- (10-10)-oriented Al1 Ga2 Zr6 surface (space group #189), 13.0 Å thin film: r²SCAN surface energy 1.9 J/m2
- (110)-oriented Nb1 Ti2 Zn3 surface (space group #123), 4.0 Å thin film: r²SCAN surface energy 1.9 J/m2
- (001)-oriented MnP-type PtSi surface, 11.8 Å thin film: r²SCAN surface energy 1.6 J/m2
- CaGeSeO6 (space group P312), (11-20) surface, 7.3 Å film: r²SCAN surface energy 1.1 J/m2
- (10-10)-oriented Fe1 Pt5 surface (space group #189), 16.5 Å thin film: MEAM (force field) surface energy 2.4 J/m2
- (101)-oriented Pd1 Rh5 surface (space group #123), 10.4 Å thin film: PET-MAD-S 1.6 (machine-learned potential) surface energy 2.4 J/m2
- (11-20)-oriented Bi1 C1 Hf2 surface (space group #194), 6.8 Å thin film: r²SCAN surface energy 1.6 J/m2
- (010)-oriented orthorhombic AgInSe2 surface, 4.3 Å thin film: PBEsol surface energy 0.3 J/m2